First-principles data

At the transition-state theory on optB88-vdW//r²SCAN+rVV10 level, the reaction Mo(CO)6 → Mo(CO)5* + CO* at a full inhibitor layer of aniline (bound by aniline → C6H6N* + ½ H2; 2.7 per nm²), less one molecule per cell, on bare (110) face of tungsten (at a gas pressure of 10 Pa, in a 1.48 nm² simulation cell) (remark: not checked against measurements; an upper limit; with estimated vibrations) shows a lg of the reactive collision probability at the surface at 250 °C of 0.0.
According to r²SCAN+rVV10, the reaction Ru(tmm)(CO)3 → Ru(tmm)(CO)2* + CO* (Ru(tmm)(CO)3 = tricarbonyl(trimethylenemethane)ruthenium) at a full inhibitor layer of butanethiol (bound by BuSH → C4H9S* + ½ H2; 5.9 per nm²) on bare (100) face of copper (1.01 nm² periodic slab model) (remark: not checked against measurements; a product has no bond to the surface, and might desorb; a surface atom is drawn up, over an unknown barrier) has a ΔE, separated reactants → adsorbed products of 2.40 eV.
According to transition-state theory on optB88-vdW//r²SCAN+rVV10, the reaction [C6H5N]H* + Ru(EtCp)2 → [C6H5N]Ru(EtCp)* + EtCpH (Ru(EtCp)2 = bis(ethylcyclopentadienyl)ruthenium) at a full inhibitor layer of aniline (bound by aniline + OH* → C6H6N* + H2O; 2.7 per nm²), less one molecule per cell, on Mo native oxide, modeled as a-MoO3 with 4.1 OH/nm² (at a gas pressure of 10 Pa, in a 1.46 nm² simulation cell) (remark: not checked against measurements; one patch of a glass that a learned potential made; other bonds change too; with estimated vibrations) has a log10 of the net rate per site in s⁻¹ at 150 °C, ignoring competing reactions of -13.6, a log10 of the net rate per site in s⁻¹ at 250 °C, ignoring competing reactions of -11.2 and a log10 of the net rate per site in s⁻¹ at 350 °C, ignoring competing reactions of -9.6.
According to r²SCAN+rVV10, the reaction Mo(C6H6)* + H2 → MoH(C6H6·H)* on Mo(C6H6)2-treated amorphous TiO2 (4.1 OH/nm², Mo(C6H6) adsorbed, C6H6 released) (1.46 nm² periodic slab model) (remark: not checked against measurements; a lower path may exist; one patch of a glass that a learned potential made; the precursor's own reaction is doubtful; the reference surface relaxed to a lower form) has a transition-state energy referenced to the reactants at infinite separation of 0.22 eV.